We ran r²SCAN+rVV10 on a single Cl adatom on bare CoSi2(111), ending in a Si-Co-Si trilayer and found that its distance to the nearest Si atom (at its lowest site) is 2.17 Å, its height above the clean surface's outermost atom (at its lowest site) is 1.65 Å, its Bader charge (at its lowest site) is -0.68 e and its magnitude of its Hirshfeld spin moment (at its lowest site) is 0.00 μB.